Computed values

Fe5Ni3 [#65] by r²SCAN → average formation energy E_f for a vacancy set 1.56 eV
Nb6AuSb [#200] by r²SCAN → average formation energy E_f for a vacancy set 1.84 eV
CaCo2Si3 [#139] by r²SCAN → average formation energy E_f for a vacancy set 1.63 eV
Ir3Si2 [P-3m1] by r²SCAN → average formation energy E_f for a vacancy set 2.00 eV
CaY2Ga6 [#191] by r²SCAN → average formation energy E_f for a vacancy set 1.86 eV
HfCuGe [I4/mmm] by GGA-PBEsol → average formation energy E_f for a vacancy set 2.23 eV
Sr11Sb10 [Immm] by r²SCAN → average formation energy E_f for a vacancy set 0.38 eV
MnRu5Al4 [#123] by r²SCAN → average formation energy E_f for a vacancy set 2.22 eV